We ran PBE on a neutral missing Co atom (v(Co)) in Na2CoSnO4 (sodium cobalt tin oxide) (space group C2/m) (32-atom cell) and found that its average displacement of first-nearest-neighbor atoms away from the defect site is 0.229 angstrom and its largest host-atom relaxation distance is 0.306 angstrom.

When the (010) surface plane of VWSi4 (vanadium tungsten silicide) (space group Cmmm) (15.6 Å film) is calculated with PBEsol, the surface energy σ is 2.59 J/m².

We ran rSCAN on the (010) surface plane of Al3AsSb2 (space group Imm2) (12.7 Å film) and found that its E_vac − E_CBM is 4.24 eV.

We ran EAM (force field) on the (100) surface plane of intermetallic Au2Cu5 (space group C2/m) (13.1 Å film) and found that its surface energy σ is 1.68 J/m².